Calculated properties

orthorhombic AlCuHfS4 [#74] by DFT (r2SCAN) -> mean Cu Bader volume 14.1 Å^3, mean Al Bader volume 4.8 Å^3, mean Hf Bader volume 12.0 Å^3, mean S Bader volume 25.2 Å^3
Ag3Po2Cl2 [C2/m] by r2SCAN+rVV10 -> mean Ag Bader volume 19.6 Å^3, mean Po Bader volume 35.5 Å^3, mean Cl Bader volume 24.0 Å^3
KSnVCl6 [P312] by r2SCAN+U+rVV10 -> mean K Bader volume 21.6 Å^3, mean Sn Bader volume 22.2 Å^3, mean V Bader volume 9.5 Å^3, mean Cl Bader volume 32.9 Å^3
CuPtPSe2 [Cmc21] by DFT (r2SCAN) -> mean Cu Bader volume 14.0 Å^3, mean Pt Bader volume 18.3 Å^3, mean P Bader volume 15.4 Å^3, mean Se Bader volume 22.5 Å^3
Al3CrO6 [Pc] by r2SCAN+U -> mean Al Bader volume 3.2 Å^3, mean Cr Bader volume 7.5 Å^3, mean O Bader volume 11.9 Å^3
orthorhombic PdSi3V12 [#47] by DFT (r2SCAN) -> mean V Bader volume 11.3 Å^3, mean Pd Bader volume 19.5 Å^3, mean Si Bader volume 17.7 Å^3
tetragonal MnO4Y [#141] by r2SCAN+U -> mean Y Bader volume 11.9 Å^3, mean Mn Bader volume 7.7 Å^3, mean O Bader volume 14.7 Å^3
orthorhombic KLiPaTe3 [#63] by r2SCAN+rVV10 -> mean K Bader volume 22.8 Å^3, mean Li Bader volume 3.8 Å^3, mean Pa Bader volume 23.5 Å^3, mean Te Bader volume 49.8 Å^3
Ba2Si5N8 [Pmn21] by DFT (r2SCAN) -> mean Ba Bader volume 22.6 Å^3, mean Si Bader volume 3.2 Å^3, mean N Bader volume 16.0 Å^3
orthorhombic NiRb2S4Ta [#70] by r2SCAN+rVV10 -> mean Rb Bader volume 28.4 Å^3, mean Ni Bader volume 13.4 Å^3, mean Ta Bader volume 14.3 Å^3, mean S Bader volume 33.3 Å^3
rhombohedral thallium cadmium trifluoride [#161] by DFT (r2SCAN) -> mean Tl Bader volume 27.7 Å^3, mean Cd Bader volume 13.7 Å^3, mean F Bader volume 14.4 Å^3
Ag4SeS [I41md] by r2SCAN+rVV10 -> mean Ag Bader volume 21.9 Å^3, mean Se Bader volume 25.8 Å^3, mean S Bader volume 24.4 Å^3
tetragonal AlCu2MnSe4 [#121] by DFT (r2SCAN) -> mean Cu Bader volume 14.9 Å^3, mean Mn Bader volume 14.7 Å^3, mean Al Bader volume 6.5 Å^3, mean Se Bader volume 31.3 Å^3
orthorhombic AsSbTe3 [#62] by r2SCAN+rVV10 -> mean Sb Bader volume 26.8 Å^3, mean As Bader volume 21.9 Å^3, mean Te Bader volume 37.4 Å^3
monoclinic Cl4CsTlZn [#11] by r2SCAN+rVV10 -> mean Cs Bader volume 37.6 Å^3, mean Tl Bader volume 30.1 Å^3, mean Zn Bader volume 11.9 Å^3, mean Cl Bader volume 31.9 Å^3
C3H9ClN2O2 [P21] by r2SCAN+rVV10 -> mean C Bader volume 6.2 Å^3, mean H Bader volume 3.9 Å^3, mean O Bader volume 17.2 Å^3, mean N Bader volume 14.5 Å^3, mean Cl Bader volume 34.7 Å^3
hexagonal Mg6PdSn2 [#189] by DFT (r2SCAN) -> mean Mg Bader volume 7.7 Å^3, mean Pd Bader volume 48.5 Å^3, mean Sn Bader volume 48.6 Å^3
Ca7Sn3O2 [Cmmm] by DFT (r2SCAN) -> mean Ca Bader volume 14.6 Å^3, mean Sn Bader volume 49.2 Å^3, mean O Bader volume 16.1 Å^3
monoclinic Co3Rh2Se8 [#12] by DFT (r2SCAN) -> mean Co Bader volume 10.6 Å^3, mean Rh Bader volume 15.0 Å^3, mean Se Bader volume 22.1 Å^3
monoclinic Fe2Ni6Rh [#12] by DFT (r2SCAN) -> mean Fe Bader volume 10.1 Å^3, mean Ni Bader volume 11.0 Å^3, mean Rh Bader volume 14.8 Å^3
monoclinic ordered Sc3GeTe1.5Se0.5 [#12] by DFT (r2SCAN) -> mean Sc Bader volume 12.0 Å^3, mean Ge Bader volume 32.1 Å^3, mean Te Bader volume 37.2 Å^3, mean Se Bader volume 30.6 Å^3
monoclinic Al2AuPd8 [#12] by DFT (r2SCAN) -> mean Pd Bader volume 16.8 Å^3, mean Au Bader volume 17.8 Å^3, mean Al Bader volume 5.9 Å^3
orthorhombic CoCr2S3Se [#44] by DFT (r2SCAN) -> mean Co Bader volume 13.4 Å^3, mean Cr Bader volume 9.8 Å^3, mean Se Bader volume 25.2 Å^3, mean S Bader volume 22.8 Å^3
monoclinic LiS3ScSr [#11] by DFT (r2SCAN) -> mean Li Bader volume 3.1 Å^3, mean Sr Bader volume 19.0 Å^3, mean Sc Bader volume 10.3 Å^3, mean S Bader volume 31.6 Å^3
orthorhombic Ca4In3Si [#25] by DFT (r2SCAN) -> mean Ca Bader volume 16.3 Å^3, mean In Bader volume 42.6 Å^3, mean Si Bader volume 39.6 Å^3
Sr4Hf3TiO12 [P-1] by DFT (r2SCAN) -> mean Sr Bader volume 16.1 Å^3, mean Hf Bader volume 9.7 Å^3, mean Ti Bader volume 6.9 Å^3, mean O Bader volume 13.7 Å^3
Li2InRhO4 [P2/m] by DFT (r2SCAN) -> mean Li Bader volume 3.2 Å^3, mean In Bader volume 11.1 Å^3, mean Rh Bader volume 12.0 Å^3, mean O Bader volume 12.8 Å^3
tetragonal AgCl7CsPb2 [#119] by r2SCAN+rVV10 -> mean Cs Bader volume 39.4 Å^3, mean Ag Bader volume 19.2 Å^3, mean Pb Bader volume 21.3 Å^3, mean Cl Bader volume 32.0 Å^3
orthorhombic In5Pd6Sc [#65] by DFT (r2SCAN) -> mean Sc Bader volume 10.5 Å^3, mean Pd Bader volume 19.2 Å^3, mean In Bader volume 16.7 Å^3
hexagonal BaMg5 [#191] by DFT (r2SCAN) -> mean Ba Bader volume 33.1 Å^3, mean Mg Bader volume 28.4 Å^3
triclinic BiBr8CsHg2 [#2] by r2SCAN+rVV10 -> mean Cs Bader volume 40.0 Å^3, mean Bi Bader volume 21.8 Å^3, mean Hg Bader volume 23.7 Å^3, mean Br Bader volume 37.7 Å^3
monoclinic AuCa4Ga [#15] by DFT (r2SCAN) -> mean Ca Bader volume 19.4 Å^3, mean Au Bader volume 48.6 Å^3, mean Ga Bader volume 61.0 Å^3